Simulation summary

Within DFT-HSE06, rhombohedral LiLuZnWO<sub>6</sub> in No. 146 is found to have a magnetic moment per atom of 0.00 μB per atom. Within DFT-PBE, SrSn2As2 in R-3m is found to have a theoretical density of 5.49 g/cm3, a formation energy ΔE<sub>cp</sub> relative to the most competing phases of -45 meV per atom, a cohesive energy of 3.33 eV per atom and an electronic DOS g(E<sub>F</sub>) of 0.034 per eV per atom.